Computed values

Q: What does DFT (r2SCAN) give for LaNiAs (No. 194)?
A: The DOS within ~0.2 eV of EF is 0.369 states/eV per atom.

Task: estimate the DFT (PBEsol) result for TiNb3CN3 (R3m) (-4.5% biaxial strain in the (10-10) plane, other dimensions held).
Answer: DOS within ~0.2 eV of EF 0.367 states/eV per atom, energy difference ΔE with respect to the unstrained lattice 110.1 meV/atom and mean in-plane stress (negative in compression) -42.07 GPa

Task: estimate the DFT (PBEsol) result for LiTiPt6 (No. 123).
Answer: DOS within ~0.2 eV of EF 0.747 states/eV per atom

Q: What does DFT (PBEsol) give for MnCo3Pd2Ni2 (No. 115)?
A: The DOS within ~0.2 eV of EF is 0.959 states/eV per atom, the spin polarization P close to the Fermi level is -53.74 %, the maximum local spin moment is 3.427 μ_B, the magnetocrystalline anisotropy energy E_MCA (positive favors an easy axis) is 0.020 meV/atom, the magnetocrystalline anisotropy energy per unit volume (positive values favor an easy axis) is 0.270 MJ/m³ and the mL (most magnetic element) is 0.009 μ_B.

Q: What does r2SCAN+rVV10 give for MnHg3Se4 (No. 215) (+1% equibiaxial strain in (111))?
A: The DOS within ~0.2 eV of EF is 0.036 states/eV per atom, the spin polarization P close to the Fermi level is 87.27 %, the maximum local spin moment is 4.367 μ_B, the energy difference ΔE with respect to the unstrained lattice is 1.377 meV/atom and the mean in-plane stress (negative in compression) is 0.804 GPa.

Q: What does DFT (r2SCAN) give for InGeBi (Cm)?
A: The DOS within ~0.2 eV of EF is 0.404 states/eV per atom, the Hill-averaged shear modulus GH is 16.15 GPa, the E_Hill is 41.94 GPa, the Poisson's ratio from the Hill-averaged bulk and shear moduli is 0.299, the polycrystalline P-wave velocity is 2.637 km/s and the transverse sound velocity vt of the polycrystalline aggregate is 1.413 km/s.

Q: What does DFT (r2SCAN) give for Fe2CrCSn (P4/mmm) (+2% biaxial strain in the (001) plane)?
A: The DOS within ~0.2 eV of EF is 0.689 states/eV per atom, the spin polarization P close to the Fermi level is -18.20 % and the maximum local spin moment is 2.329 μ_B.

Task: estimate the PBEsol+SOC result for VPd3 (P63/mmc).
Answer: DOS within ~0.2 eV of EF 0.849 states/eV per atom, maximum local spin moment 0.975 μ_B and magnitude of the largest atomic orbital magnetic moment 0.005 μ_B

Task: estimate the DFT (r2SCAN) result for Fe7Al (No. 225).
Answer: DOS within ~0.2 eV of EF 0.608 states/eV per atom, spin polarization P close to the Fermi level -62.86 % and maximum local spin moment 2.940 μ_B

Q: What does SCAN give for Ta2NbIr3Al3 (No. 38)?
A: The DOS within ~0.2 eV of EF is 0.390 states/eV per atom.

Task: estimate the AM05 result for TiNbNi2Zn2 (No. 164) (+1.5% equibiaxial strain in (0001)).
Answer: DOS within ~0.2 eV of EF 0.505 states/eV per atom

Task: estimate the DFT (PBEsol) result for ordered Sc2Cd0.5Zn0.5Cu (No. 166) (+1.5% equibiaxial strain in (0001)).
Answer: DOS within ~0.2 eV of EF 0.891 states/eV per atom, energy difference ΔE with respect to the unstrained lattice 4.535 meV/atom and mean in-plane stress (negative in compression) 2.600 GPa

Task: estimate the vdW-DF2 result for TiTa4Re5 (No. 123).
Answer: DOS within ~0.2 eV of EF 0.486 states/eV per atom

Task: estimate the r2SCAN+rVV10 result for Al4N2PSb (No. 160).
Answer: DOS within ~0.2 eV of EF 0.172 states/eV per atom

Task: estimate the r2SCAN+SOC result for Al3Mo2Cu (P4/mmm).
Answer: DOS within ~0.2 eV of EF 0.491 states/eV per atom

Q: What does DFT (LDA) give for MgAuSn2 (Cmcm)?
A: The DOS within ~0.2 eV of EF is 0.415 states/eV per atom.

Task: estimate the AM05 result for Zr6PtSn (Pm-3).
Answer: DOS within ~0.2 eV of EF 0.930 states/eV per atom

Q: What does rSCAN give for Co2Al3 (No. 164)?
A: The DOS within ~0.2 eV of EF is 0.759 states/eV per atom.

Q: What does v2-sregTM give for AgMnS2 (No. 194) (with the lattice vectors of AgNiS2) (remark: doubtful)?
A: The DOS within ~0.2 eV of EF is 0.385 states/eV per atom.

Q: What does MS-PBEl give for Sc2HfNiCu2Al3 (No. 38) (+2.4% equibiaxial strain in (001))?
A: The DOS within ~0.2 eV of EF is 0.624 states/eV per atom.

Q: What does DFT (PBEsol) give for Ga3Al2N4P (No. 160) (uniaxial [0001] strain of +1.2%)?
A: The DOS within ~0.2 eV of EF is 0.097 states/eV per atom, the energy difference ΔE with respect to the unstrained lattice is 1.780 meV/atom and the applied uniaxial stress (σ > 0 for tension) is 3.465 GPa.

Q: What does rev-vdW-DF2 give for GeSiC (No. 164) (-1.2% equibiaxial strain in (0001))?
A: The DOS within ~0.2 eV of EF is 0.177 states/eV per atom, the energy difference ΔE with respect to the unstrained lattice is 4.677 meV/atom and the mean in-plane stress (negative in compression) is -4.153 GPa.

Task: estimate the DFT (r2SCAN) result for PuRh3 (Pm-3m) (remark: doubtful).
Answer: DOS within ~0.2 eV of EF 2.516 states/eV per atom

Task: estimate the WC result for Mo4NiGaC2 (No. 187).
Answer: DOS within ~0.2 eV of EF 0.822 states/eV per atom

Task: estimate the OFR2 result for NbSn2SSe5 (No. 156) (at a pressure of 3 GPa).
Answer: DOS within ~0.2 eV of EF 0.264 states/eV per atom

Q: What does DFT (PBEsol) give for CsCl-type CoSi (No. 221) (-1.5% equibiaxial strain in (001))?
A: The DOS within ~0.2 eV of EF is 0.706 states/eV per atom, the average Fermi velocity is 3.037 10⁵ m/s, the spin polarization P close to the Fermi level is -40.30 %, the maximum local spin moment is 0.476 μ_B and the mean in-plane stress (negative in compression) is 1.170 GPa.

Q: What does DFT (r2SCAN) give for Ti4AuC2As (No. 187)?
A: The DOS within ~0.2 eV of EF is 0.672 states/eV per atom.

Q: What does r2SCAN+SOC give for ordered Nb0.8Ta0.2C (No. 87) (with the lattice vectors of Hf4TaC5)?
A: The DOS within ~0.2 eV of EF is 0.379 states/eV per atom.

Q: What does MGGAC give for W2Pd3Pt3 (No. 21)?
A: The DOS within ~0.2 eV of EF is 0.619 states/eV per atom.

Task: estimate the DFT (LDA) result for RhCo2Ni (No. 25) (+1.5% equibiaxial strain in (001)).
Answer: DOS within ~0.2 eV of EF 1.123 states/eV per atom, average Fermi velocity 2.701 10⁵ m/s, spin polarization P close to the Fermi level -31.03 %, maximum local spin moment 1.693 μ_B, magnetocrystalline anisotropy energy E_MCA (positive favors an easy axis) -0.048 meV/atom and magnetocrystalline anisotropy energy per unit volume (positive values favor an easy axis) -0.685 MJ/m³

Task: estimate the hybrid DFT (HSE06) result for AgRu (No. 221).
Answer: DOS within ~0.2 eV of EF 0.778 states/eV per atom and average Fermi velocity 6.751 10⁵ m/s

Task: estimate the DFT (r2SCAN) result for Fr2AgF6 (Fm-3m) (remark: doubtful: the average over energy may be far from the value at the Fermi level itself, and can even change the other way).
Answer: DOS within ~0.2 eV of EF 1.141 states/eV per atom